HSE06 ΔSCF on r2SCAN+rVV10 geometries predicts that an S atom (in C2H5S; bonded to C, and to Si of the surface) of reacted EtSH (split into C2H5S (on Si) and H (on Si)) on clean silicon (111) surface with its 2×2 adatom–rest-atom reconstruction (areal coverage of 0.65 per square nanometer) (remark: not checked against measurements; the real surface's full reconstruction is left out; other products may be lower) has a S 2p3/2 core-level shift relative to S bonded to H and C in gas-phase ethanethiol of -2.47 eV.